Computed values

Within transition-state theory on rev-vdW-DF2//r2SCAN+rVV10, the reaction HfCl4 → HfCl4* (between the inhibitors) at a full inhibitor layer of aniline (bound by aniline + OH* → C6H6N* + H2O; 3.6 per nm²) on wurtzite CoO(0001) with 5.7 bridging OH per nm² (a model of cobalt's native oxide) (1.40 nm² cell, gas at 10 Pa) (remark: not checked against measurements; a lower path may exist; from a constrained structure, not a true saddle; the top may be a constrained point on the way into the layer; this method nearly closes the oxide's gap; with estimated vibrations) is found to have a log10 of the net turnover frequency in s⁻¹ at 150 °C, neglecting competing reactions of -8.7, a log10 of the net turnover frequency in s⁻¹ at 250 °C, neglecting competing reactions of -4.5 and a log10 of the net turnover frequency in s⁻¹ at 350 °C, neglecting competing reactions of -1.9.

The reaction Ru(EtCp)2 → C14H17Ru* + H* (by C-H scission, on the surface's metal atoms; Ru(EtCp)2 = bis(ethylcyclopentadienyl)ruthenium) at a full inhibitor layer of isopropanol (bound by iPrOH → C3H7O* + ½ H2; 5.0 per nm²), less one molecule per cell, on bare TiN(100) surface (1.78 nm² supercell, gas pressure 10 Pa) was studied in transition-state theory on rev-vdW-DF2//r2SCAN+rVV10 (remark: not checked against measurements; assumes that the H is carried off; with estimated vibrations), where its log10 of the net turnover frequency in s⁻¹ at 150 °C, neglecting competing reactions equals -18.9, its log10 of the net turnover frequency in s⁻¹ at 250 °C, neglecting competing reactions equals -15.5 and its log10 of the net turnover frequency in s⁻¹ at 350 °C, neglecting competing reactions equals -13.1.

The reaction [CH3O3S]* + Ru(EtCp)2 → EtCp* + [CH3O3S]Ru(EtCp) (Ru(EtCp)2 = bis(ethylcyclopentadienyl)ruthenium) at a full inhibitor layer of methanesulfonic acid (bound by MeSO3H + OH* → CH3SO3* + H2O; 3.4 per nm²), less one molecule per cell, on amorphous SiO2 with 4.1 OH/nm² (1.45 nm² supercell, gas pressure 10 Pa) was studied in transition-state theory on rev-vdW-DF2//r2SCAN+rVV10 (remark: not checked against measurements; from a constrained structure, not a true saddle; one patch of a glass that a learned potential made; the constraint may raise the top; the slab has a lower form; with estimated vibrations), where its log10 of the net turnover frequency in s⁻¹ at 150 °C, neglecting competing reactions equals -39.7, its log10 of the net turnover frequency in s⁻¹ at 250 °C, neglecting competing reactions equals -32.8 and its log10 of the net turnover frequency in s⁻¹ at 350 °C, neglecting competing reactions equals -28.0.

Within transition-state theory on r2SCAN+rVV10, the reaction O-[C4H12NSi]* + MoO2Cl2 → O-MoOCl2(O[C4H12NSi])* at a full inhibitor layer of bis(dimethylamino)dimethylsilane (bound by SiMe2(NMe2)2 + H* → SiC4H12N* + C2H7N; 2.0 per nm²), less one molecule per cell, on amorphous TiO2 with 4.1 OH/nm² (1.46 nm² supercell, gas pressure 10 Pa) (remark: not checked against measurements; one patch of a glass that a learned potential made; the product can fall back, so it assumes a further step that takes 1 s; with estimated vibrations) is found to have a log10 of the net turnover frequency in s⁻¹ at 250 °C, neglecting competing reactions of -2.9, a log10 of the net turnover frequency in s⁻¹ at 400 °C, neglecting competing reactions of -5.5 and a log10 of the net turnover frequency in s⁻¹ at 550 °C, neglecting competing reactions of -7.2.